| crystal | symmetry | theory | colour CIELAB (L*) | colour CIELAB (a*) | colour CIELAB (b*) | colour CIELAB (C*) |
|---|---|---|---|---|---|---|
| orthorhombic BaPdAl<sub>4</sub> | Pmma | r2SCAN | 78 | 1 | -4 | 5 |
| trigonal La<sub>2</sub>YAs<sub>3</sub> | P-3m1 | r²SCAN+rVV10 | 64 | 3 | 0.00 | 3 |
| hexagonal Sc<sub>3</sub>NiRh<sub>2</sub>Sn<sub>3</sub> | P-62m | r2SCAN | 75 | 1 | 0.00 | 1 |
| tetragonal Ta<sub>3</sub>Au | P4/mmm | r2SCAN | 77 | 6 | 1 | 6 |